Within transition-state theory on rev-vdW-DF2//r2SCAN+rVV10, the reaction Mo(cht)(CO)3 → Mo(cht)(CO)2* + CO (Mo(cht)(CO)3 = tricarbonyl(cycloheptatriene)molybdenum) at a full inhibitor layer of acetic acid (bound by AcOH + OH* → C2H3O2* + H2O; 3.4 per nm²), less one molecule per cell, on a-SiO₂ with a surface OH coverage of 4.1 per nm² (A = 1.45 nm², P = 10 Pa) (remark: not checked against measurements; from a constrained structure, not a true saddle; one patch of a glass that a learned potential made; the slab has a lower form; with estimated vibrations) is found to have a log10 of the net rate per site in s⁻¹, ignoring competing reactions (150 °C) of -20.9, a log10 of the net rate per site in s⁻¹, ignoring competing reactions (250 °C) of -17.1 and a log10 of the net rate per site in s⁻¹, ignoring competing reactions (350 °C) of -14.6.
F replacing O in argutite (GeO₂) (defect charge of +1) was studied in r2SCAN, where its Bader charge of Ge (mean over 2 atoms 2.0 Å from the defect's centre) equals 2.59 e, its Bader charge of Ge (one atom 2.1 Å from the defect's centre) equals 2.58 e, its Bader charge of O (one atom 2.4 Å from the defect's centre) equals -1.27 e, its Bader charge of O (mean over 4 atoms 2.6 Å from the defect's centre) equals -1.28 e, its Bader charge of O (mean over 4 atoms 2.7 Å from the defect's centre) equals -1.28 e and its Bader charge of O (mean over 2 atoms 2.9 Å from the defect's centre) equals -1.28 e.
Interstitial Fe in zinc-blende SiGe (space group F-43m) (an ordered alloy, charge 0, spin 1, about Td symmetry, nucleus: Si with 4 Ge at 2.40 to 2.42 Å and 1 Fe at 2.42 Å, 2.42 Å from the atom with the most spin, mean of 4 alike) was studied in r2SCAN on HSE06 geometries, where its net spin on the atom (in its Voronoi cell) equals 0.017 electrons.
an O vacancy occupied by two H in amorphous In-Ga-Zn oxide with In:Ga:Zn = 3:1:2 was studied in HSE06 (remark: a learned potential made the glass; not checked against measurements; in r2SCAN it would probably ionise first at some sites; a larger cell would probably lower r2SCAN's barrier at most sites), where its standard deviation over sites of the lowest single-hop barrier (charge 0, from two H on metals to H2) equals 0.18 eV.
Within rev-vdW-DF2, SiCl₂N(CH₃)₂/IrSi(011), Si-terminated, axes b < a < c is found to have a net Bader charge on the adsorbate of 0.12 e, a work function change on adsorption (one adsorbate per 1.57 nm²) of -0.48 eV and a highest harmonic wavenumber of the adsorbate of 3035 cm-1.
The band of the scissor of NH2 bonded to Si (5 modes per cell) at the reacting site before the step Mo(CO)6 → Mo(CO)5* + CO on β-Si3N4(0001) with 6.0 NH2 and 6.0 NH per nm² (1.5 nm² cell) was studied in r2SCAN+rVV10 (remark: such values missed their lab check in r2SCAN+rVV10), where its harmonic wavenumber of the band's lowest mode equals 1522 cm-1, its harmonic wavenumber of the band's highest mode equals 1534 cm-1, its harmonic wavenumber (as seen by a field normal to the surface) equals 1534 cm-1 and its harmonic wavenumber (as seen by a field parallel to the surface) equals 1524 cm-1.
delta-Pd₂Al₃ (space group P-3m1) (r2SCAN-optimized geometry) was studied in r2SCAN + Boltzmann transport with a constant mean free path (remark: this method missed its lab check), where its ordinary weak-field Hall coefficient at 295 K (negative if electron-like) (field along a) equals 1.96 ×10⁻¹⁰ m³/C, its ordinary weak-field Hall coefficient at 295 K (negative if electron-like) (field along c) equals 3.27 ×10⁻¹⁰ m³/C and its ordinary weak-field Hall coefficient at 295 K (negative if electron-like) (averaged over directions) equals 2.39 ×10⁻¹⁰ m³/C.
interstitial H near the interface of Al2O3 on As-terminated In0.5Ga0.5As(001) (0.3 Å into the amorphous Al2O3 from interface 2, the lower As-terminated (001) face of In0.5Ga0.5As against Al2O3, bonded to 1 O at charge +1, bonded to 2 Al at charge -1) was studied in HSE06 (remark: one site in one model; one charge is only metastable; includes a wider rearrangement of the stack; its depth differs with its charge; this method missed its lab check), where its transition level above valence band of In0.5Ga0.5As (+1/-1) equals 0.56 eV, its transition level below conduction band of In0.5Ga0.5As (+1/-1) equals -0.04 eV, its transition level above valence band of amorphous Al2O3 (+1/-1) equals 4.15 eV and its transition level below conduction band of amorphous Al2O3 (+1/-1) equals 1.28 eV.
A C atom (bonded to 3 H and C; one of 2 alike) of gaseous 1-dimethylamino-2-methyl-2-propanol (Hdmamp) (free gas-phase molecule) was studied in RPBE ΔSCF on r2SCAN+rVV10 geometries, where its core-level C 1s binding energy (from the vacuum level, calibrated to one measured line) equals 290.27 eV and its core-level C 1s binding-energy shift (relative to C bonded to 4 H in gaseous CH4) equals -0.57 eV.
Gd-doped wurtzite AlN with Gd on 8.33% of cation sites ((0001) film, equibiaxial strain +1%, one SQS realization (Al₄₄Gd₄N₄₈), single polarization domain) was studied in PBEsol (remark: the same calculation in r2SCAN+rVV10 missed its lab check), where its piezoelectric constant d33,f of a clamped film (along its normal) equals 6.78 pm/V.
Within PBEsol, the band of the Mo-F stretch of F bonded to Mo (mixed with the bend of OH bonded to two Al; the lower in wavenumber of 2 such; one mode per cell) at the reacting site before the step O-H* + O-MoF5* → (O)2MoF4* + HF (earlier: MoF6 binds at O-H and loses F as HF) on hydroxylated (0001) surface of α-Al₂O₃ at a bridging OH coverage of 15.3 nm⁻² (A_cell = 1.4 nm²) is found to have a mean length of the stretching bonds of 1.895 Å.
vacant O site near the boundary between non-crystalline Al₂O₃ and non-crystalline InGaZn₄O₇ (2.6 Å into the amorphous InGaZn4O7 from interface 2, total charge 0, reaction: the O vacancy + H2 → 2 H on its cations) was studied in r2SCAN + harmonic transition-state theory (remark: one path at one site in one model; only H's modes are counted; no tunnelling; not checked against measurements), where its kinetic isotope effect on the reverse rate, hydrogen over deuterium (at 125 °C) equals 1.8 and its kinetic isotope effect on the reverse rate, hydrogen over deuterium (at 400 °C) equals 1.6.